DFT results

[r2SCAN] (21-30) hexagonal TaNb3N4 surface [P-6m2]: surface energy per unit area = 3.10 J m-2
[r2SCAN] triclinic RhTi3V4S14 [P1]: bulk modulus B = 53 GPa
[HSE06] triclinic TaMoO4 [P-1]: E_f = -2.43 eV per atom
[r2SCAN] HfTi2Mo3C6 [P6322], (11-21) surface: surface energy per unit area = 2.90 J m-2
[r2SCAN] Sc4SbS2 [Cmcm]: shear modulus μ = 48 GPa, Young's modulus E = 122 GPa
[r2SCAN] orthorhombic MnGeO4 [Cmmm]: maximum on-site magnetic moment = 2.46 μB, magnetisation μ_0M = 0.00 T, energy change from FM to the most stable non-FM ordering = -11 meV per magnetic atom
[r2SCAN+rVV10] (113) orthorhombic Ag2ZnSnTe2S2 surface [Fmm2]: surface energy per unit area = 0.43 J m-2
[HSE06, as a correction to r2SCAN+rVV10] (010) monoclinic TlBi5B10O24 surface [Pc]: ionisation energy calculated with HSE06 = 8.89 eV
[r2SCAN] Pd3Pb3Bi4 [Cmcm], (061) surface: work function = 4.01 eV
[DD-RSH-CAM with spin-orbit coupling] orthorhombic Li2HgSiO4 [Pmn21]: theoretical band gap = 4.58 eV
[the study of doping limits (r2SCAN, against HSE06's band edges)] rhombohedral Sr3SnSeS3 [R3m]: p-type doping limit above the VBM = -0.90 eV, n-type pinning energy below the CBM = 0.92 eV
[r2SCAN+rVV10] orthorhombic CsTaMoSe2S2 [Pmm2]: atomic volume = 24.6 Å³ per atom